DFT results

At the r²SCAN level, a Ga atom (bonded to 4 O at 1.81 to 1.95 Å) in amorphous gallium-zinc oxide (5:1 Ga:Zn) (non-defective cell, melt-quench realization 7) (remark: such values missed their lab check; a learned potential made the glass) shows a ⁷¹Ga NMR quadrupolar coupling parameter C_Q of 28.3 MHz and an asymmetry parameter η of the electric field gradient tensor of 0.05.